r2SCAN gives Ta2Pd5Pt5 (space group C2/m, no. 12) a mean Bader atomic volume of tantalum of 11.9 Å^3, a mean Bader atomic volume of palladium of 14.9 Å^3 and a mean Bader atomic volume of platinum of 17.1 Å^3.

r2SCAN gives Sr2Pt3InGa4 (space group P-4m2, no. 115) a ρλ along the worst axis of 36.9 ×10⁻¹⁶ Ω m².